r²SCAN + spin-orbit coupling predicts that CB electrons in AlVO4 (aluminum vanadate) in I-4, no. 82 has a Seebeck coefficient at 300 K (doping 1e+18 per cm³) of -776 μV/K, a Seebeck coefficient at 300 K (doping 1e+19 per cm³) of -578 μV/K, a Seebeck coefficient at 300 K (doping 1e+20 per cm³) of -380 μV/K and a Seebeck coefficient at 300 K (doping 1e+21 per cm³) of -188 μV/K.